Simulation summary

rev-vdW-DF2 predicts that the reaction Ni(CH2CHCH2)(Cp)* → Ni(cyclo[CCHCHCHCH])(CH2CHCH2)* + H* on Si-terminated NiSi2(111) precovered with 7.8 Cl per nm² (1.15 nm² cell) (remark: this method missed its lab check on clean surfaces' barriers; the surface itself rearranges; the layer rearranges into a higher form than its reference, and a lower one may exist; a lower path may have been missed) has an activation barrier from the adsorbed reactant of 2.18 eV and an energy of the transition state relative to the gas-phase reactant of 1.52 eV.

rev-vdW-DF2 gives decomposition of adsorbed RuH2(PF3)4 to adsorbed RuH2(PF3)3 and adsorbed PF3 on Ru(0001) with 7.5 preadsorbed O atoms per nm² (1.59 nm² cell) (remark: this method missed its lab check on clean surfaces' barriers; an adsorbed state may be short-lived; it may split as it lands; an earlier saddle may be higher; further bonds break past the saddle) an activation barrier from the adsorbed reactant of 0.23 eV.

r2SCAN+rVV10//rev-vdW-DF2 predicts that SiH2CH3(a) → CH3(a) + SiH2(a) on the platinum (111) surface (remark: the same calculation in rev-vdW-DF2 missed its lab check; the path may rise further; only an estimate, as no saddle converged; further bonds break past the saddle) has an activation barrier from the adsorbed reactant of 0.02 eV.

optB88-vdW//rev-vdW-DF2 predicts that the dissociation of Al(N(CH3)2)3Cl* into Al(N(CH3)2)2Cl* and N(CH3)2* on Al/Ru-terminated RuAl(110) (remark: the same calculation in rev-vdW-DF2 missed its lab check) has an activation barrier from the adsorbed reactant of 0.45 eV.

optB88-vdW//rev-vdW-DF2 gives CoH(PF3)4* → CoH(PF3)3* + PF3* on Co/Si-terminated CoSi2(110) (remark: the same calculation in rev-vdW-DF2 missed its lab check) an activation barrier from the adsorbed reactant of 1.38 eV and an energy of the transition state relative to the gas-phase reactant of 0.63 eV.

RPBE//rev-vdW-DF2 predicts that the elementary step *SiBrN(CH3)2 → *SiN(CH3)2 + *Br on tetragonal-phase MoSi2(110) with mixed Mo/Si termination (remark: the saddle has no imaginary mode on a rigid slab) has an activation barrier from the adsorbed reactant of 0.28 eV.

optB88-vdW//rev-vdW-DF2 gives the reaction cyclo[CH2CH2CH2CH2CH2CH2CH2CH2]* → cyclo[CH2CH2CH2CH2CH2CH2CH2CH]* + H* on Al/Cu-terminated η2-CuAl(001) (axes b < c < a) (remark: the same calculation in rev-vdW-DF2 missed its lab check) an activation barrier from the adsorbed reactant of 1.48 eV and an energy of the transition state relative to the gas-phase reactant of 0.77 eV.

RPBE//rev-vdW-DF2 predicts that the reaction Rh(acac)(cod)* → Rh(cod)* + acac* on Rh(211) precovered with 11.2 H per nm² (1.78 nm² cell, acac: acetylacetonate, cod: 1,5-cyclooctadiene) (remark: only an estimate, as no saddle converged; the reactant is unbound in this method, so this means little; the top lies below the separated reactants or products) has an activation barrier from the adsorbed reactant of -0.48 eV.

optB88-vdW//rev-vdW-DF2 gives loss of one I from adsorbed SiI2OC(CH3)(CHC(CH3)(O)) to adsorbed SiIOC(CH3)(CHC(CH3)(O)) plus adsorbed I on Ni/Si-terminated NiSi(010) in the b < a < c setting (remark: the same calculation in rev-vdW-DF2 missed its lab check; the barrier may be too low, as DFT didn't follow the whole path) an activation barrier from the adsorbed reactant of 0.18 eV.

optB88-vdW//rev-vdW-DF2 predicts that the reaction Al(C2H5)3* → Al(C2H5)2* + C2H5* on Al/Ni-terminated NiAl(110) precovered with 3.0 (EtCp) per nm² (1.64 nm² cell) (remark: the same calculation in rev-vdW-DF2 missed its lab check on clean surfaces' barriers; it may split as it lands) has an activation barrier from the adsorbed reactant of 1.48 eV.

rev-vdW-DF2 gives decomposition of adsorbed COH to adsorbed OH and adsorbed atomic carbon on the Ir(100) surface (remark: this method missed its lab check) an activation barrier from the adsorbed reactant of 1.34 eV.

rev-vdW-DF2 predicts that the reaction Mo(C6H6)* → Mo* + C6H6* on Mo(321) (remark: this method missed its lab check; an adsorbate's ring lies on the surface, and has nearly left its metal) has an activation barrier from the adsorbed reactant of 0.43 eV.